Calculated properties

formula  symmetry  theory  r2SCAN phonon thermal conductivity in the a direction at 300 K from Boltzmann transport theory [W m⁻¹ K⁻¹]  κL along b at 300 K (r2SCAN, phonon BTE) [W m⁻¹ K⁻¹]  lattice thermal conductivity along the c axis at 300 K (BTE, r2SCAN) [W m⁻¹ K⁻¹]  mean free path above which phonons carry half of the heat at 300 K (Boltzmann transport, r²SCAN) [nm]  r2SCAN-BTE orientationally averaged lattice thermal conductivity at 300 K in the isotopically pure limit [W m⁻¹ K⁻¹]  r2SCAN BTE 4ph share of heat-carrying phonon scattering at T = 300 K [%]
trigonal HfLi₂N₂  P3̄m1  r2SCAN  16.22  16.22  6.80  35.4  13.25  6.7
monoclinic Ga₂CuAgTe₂Se₂  C2  r²SCAN+rVV10  2.20  1.92  2.30  61.5  2.22  19.9
rhombohedral ordered Mg₀.₅Hg₀.₅Te₀.₅Se₀.₅  R3m  r²SCAN+rVV10  1.93  1.93  0.91  10.9  1.62  35.8
Bi2OS2  P4/nmm  r²SCAN+rVV10  3.89  3.89  0.94  9.6  2.91  10.0
orthorhombic LuLaS₃  Pnma  r2SCAN  2.38  1.60  1.78  28.2  1.92  15.1
ZrGe2O6  P-31m  r2SCAN  17.74  17.74  15.90  53.9  17.55  2.0
orthorhombic SnPtS  Pca2₁  r2SCAN  13.08  11.39  14.98  114.5  13.68  4.9
monoclinic Nb₃NaO₈  P2₁/c  r2SCAN  2.67  4.09  2.35  27.1  3.00  4.8
monoclinic InLiSi₂O₆  C2/c  r2SCAN  6.03  6.53  11.06  42.1  7.77  9.2
orthorhombic ordered In₀.₂Al₀.₈Sb  Imm2  r²SCAN+rVV10  23.66  15.79  17.97  487.6  19.38  15.3
cubic ThCa₆O₈  Fm3̄m  r2SCAN  4.68  4.68  4.68  39.7  4.69  9.5
cubic ThBa₆O₈  Fm3̄m  r2SCAN  1.58  1.58  1.58  5.1  1.58  15.1